Computed values

With r²SCAN, we obtain for Sc at the Ti position (ScTi) (site 2 of 3) in TaTi₃Si₄ [Pmmm] (site fraction 1/12) a D(E) averaged from about 0.4 eV below to about 0.4 eV above EF of 0.559 states/eV per atom.

Calculations on a neutral Hf antisite on the Nb site (HfNb) in NbHfTe₄ [P6̄m2] (supercell size: 24 atoms) with rev-vdW-DF2 yield a D(E) averaged from about 0.4 eV below to about 0.4 eV above EF of 0.603 states/eV per atom.

Calculations on Co substituting for Ti in TiTaO4 [I41md] (1 in 6) with PBE yield a D(E) averaged from about 0.4 eV below to about 0.4 eV above EF of 0.411 states/eV per atom, a DOS spin polarization near EF of 23.02 %, a total spin magnetic moment of the cell of 4.702 μ_B and a maximum local spin moment of 1.883 μ_B.

Calculations on InGaTe₂ [R3̄m] with PBE yield a D(E) averaged from about 0.4 eV below to about 0.4 eV above EF of 0.434 states/eV per atom.